DFT results

| formula | space group | case | functional | electron work function [eV] |
|---|---|---|---|---|
| CaZr$_{4}$Zn$_{5}$ (101) | #123 | 6.6 Å slab | HSE06 hybrid DFT | 3.60 |
| Ba$_{3}$Al$_{2}$Sn$_{2}$ (100) | #71 | 4.6 Å slab | r2SCAN meta-GGA | 2.41 |
| CaLa$_{2}$As$_{2}$ (100) | #127 | 8.0 Å slab | r2SCAN meta-GGA | 3.02 |
| MnCu$_{2}$Ga (110) | #225 | 6.2 Å slab | BEEF-vdW | 4.72 |
| Y$_{5}$Bi$_{4}$Se (100) | #87 | 19.4 Å slab | DFT (PBEsol) | 3.66 |
| Fe$_{2}$PtNi$_{4}$ (010) | #8 | 5.1 Å slab | r2SCAN meta-GGA | 4.43 |
| RuIrCo$_{3}$ | - | (010) film, thickness: approx. 7 Å, indexing: ordered cell | optPBE-vdW | 5.16 |
| Y3ScIn4 | - | (110) film, about 10 Å thick, with Al for the outermost In | DFT (PBEsol) | 3.54 |